Calculated properties

When Al₄GaAs₂Sb₃ [R3m, rhombohedral] is calculated with HSE06 hybrid DFT (remark: doubtful: it includes the strain energy of another functional's geometry), the formation energy is -0.38 eV per atom.
When OsRuBa₆N₆O [R3, rhombohedral] is calculated with r2SCAN+D3(BJ) (remark: doubtful: the cell isn't fully relaxed), the formation energy is -1.00 eV per atom.
We ran BEEF-vdW on NiPt3Cu12 [Im-3m] (remark: doubtful: it includes the strain energy of another functional's geometry) and found that its formation energy is -0.08 eV per atom.
When ScRbTe₂ [P6₃/mmc, hexagonal] is calculated with r2SCAN+D3(BJ), the formation energy is -1.49 eV per atom.
We ran r2SCAN meta-GGA on Ga₃TiO₆ [R3, rhombohedral] and found that its formation energy is -2.31 eV per atom.
When GaAlTe₂ [Cm, monoclinic] is calculated with r2SCAN+D3(BJ), the formation energy is -0.44 eV per atom.
We ran PET-OMat-S+D3(BJ) (machine-learned potential) on a 2D sheet of Sn₂HfS₄Se₂ [C2/m, monoclinic] (1 monolayer) and found that its formation energy is -0.71 eV per atom.
When La2SnI2 [P-3m1] is calculated with PET-OMat-S+D3(BJ) (machine-learned potential), the formation energy is -1.39 eV per atom.
We ran DFT (PBEsol) on InHg₂CsSe₄ [I222, orthorhombic] and found that its formation energy is -0.55 eV per atom.
When Rh4Ni [I4/mmm] is calculated with r2SCAN+rVV10, the formation energy is 0.03 eV per atom.
We ran HSE06 hybrid DFT on SnCuAg [F4̄3m, cubic] (remark: doubtful: it includes the strain energy of another functional's geometry) and found that its formation energy is 0.07 eV per atom.
When GeSi₅ [Pmn2₁, orthorhombic] is calculated with HSE06 hybrid DFT, the formation energy is 0.01 eV per atom.
When Zn₄CdS₂Se₃ [Imm2, orthorhombic] is calculated with optPBE-vdW (remark: doubtful: it includes the strain energy of another functional's geometry), the formation energy is -0.75 eV per atom.
When MgPbAsO₄F [C2/c, monoclinic] is calculated with SevenNet-l3i5 (machine-learned potential), the formation energy is -1.95 eV per atom.
When SnAl₂Te [I4̄2d, tetragonal] is calculated with DFT (PBEsol), the formation energy is -0.06 eV per atom.
When AgSbS [Pnma, orthorhombic] is calculated with HSE06 hybrid DFT, the formation energy is -0.16 eV per atom.